DFT results

2H-WTe2; HSE06 + spin-orbit coupling; undoped conductivity σ along lattice vector a divided by scattering time τ at 600 K: 0.0012 ×10¹⁸ per Ω m s; undoped conductivity σ along lattice vector a divided by scattering time τ at 900 K: 0.050 ×10¹⁸ per Ω m s; σ_c/τ (undoped, 600 K): 0.00035 ×10¹⁸ per Ω m s; σ_c/τ (undoped, 900 K): 0.014 ×10¹⁸ per Ω m s
Ba7Bi4O (C2/m); r2SCAN + spin-orbit coupling (remark: The undoped crystal's own electrons and holes change the coefficient by 10 μV/K or more up to 10¹⁸ per cm³ at 600 K and up to 10¹⁹ at 900 K, and the second set's often at heavier doping and lower temperature too. Those values, of which some even have their sign reversed, hang on the gap, and on giving electrons and holes the same relaxation time. r2SCAN usually makes a gap too narrow. HSE06 gives these bands a gap of 1.09 eV); relaxation-time-normalized electrical conductivity of the undoped crystal at 600 K: 0.00098 ×10¹⁸ per Ω m s; relaxation-time-normalized electrical conductivity of the undoped crystal at 900 K: 0.031 ×10¹⁸ per Ω m s
AlSiTe (R-3m); HSE06 + spin-orbit coupling; undoped conductivity σ along lattice vector a divided by scattering time τ at 900 K: 0.0010 ×10¹⁸ per Ω m s; σ_c/τ (undoped, 900 K): 0.0023 ×10¹⁸ per Ω m s
LaAs2P (Pm); HSE06 + spin-orbit coupling; undoped electrical conductivity normalised by relaxation time τ (third principal axis, 300 K): 0.33 ×10¹⁸ per Ω m s; undoped electrical conductivity normalised by relaxation time τ (third principal axis, 600 K): 0.93 ×10¹⁸ per Ω m s; undoped electrical conductivity normalised by relaxation time τ (third principal axis, 900 K): 1.9 ×10¹⁸ per Ω m s
YInS2 (R3m); HSE06 + spin-orbit coupling; undoped conductivity σ along lattice vector a divided by scattering time τ at 900 K: 0.00087 ×10¹⁸ per Ω m s; σ_c/τ (undoped, 900 K): 0.0016 ×10¹⁸ per Ω m s
YAgSn (P63mc); r2SCAN + spin-orbit coupling (remark: The undoped crystal's own electrons and holes change the coefficient by 10 μV/K or more up to 10²⁰ per cm³ at 300 K, up to 10²⁰ at 600 K and up to 10²¹ at 900 K, and the second set's often at heavier doping and lower temperature too. Those values, of which some even have their sign reversed, hang on the overlap, and on giving electrons and holes the same relaxation time. r2SCAN can close a real gap. HSE06 gives these bands no gap); relaxation-time-normalized electrical conductivity of the undoped crystal at 300 K: 65 ×10¹⁸ per Ω m s; relaxation-time-normalized electrical conductivity of the undoped crystal at 600 K: 65 ×10¹⁸ per Ω m s; relaxation-time-normalized electrical conductivity of the undoped crystal at 900 K: 66 ×10¹⁸ per Ω m s
CdZnTe2 (P-4m2); HSE06 + spin-orbit coupling; undoped conductivity σ along lattice vector a divided by scattering time τ at 900 K: 0.00028 ×10¹⁸ per Ω m s; σ_c/τ (undoped, 900 K): 0.00026 ×10¹⁸ per Ω m s
Cu2TeSe3 (Cc); r2SCAN + spin-orbit coupling (remark: The undoped crystal's own electrons and holes change the coefficient by 10 μV/K or more up to 10¹⁹ per cm³ at 600 K and up to 10²⁰ at 900 K, and the second set's often at heavier doping and lower temperature too. Those values hang on the gap, and on giving electrons and holes the same relaxation time. r2SCAN usually makes a gap too narrow. HSE06 gives these bands a gap of 0.97 eV); relaxation-time-normalized electrical conductivity of the undoped crystal at 300 K: 0.00047 ×10¹⁸ per Ω m s; relaxation-time-normalized electrical conductivity of the undoped crystal at 600 K: 0.093 ×10¹⁸ per Ω m s; relaxation-time-normalized electrical conductivity of the undoped crystal at 900 K: 0.72 ×10¹⁸ per Ω m s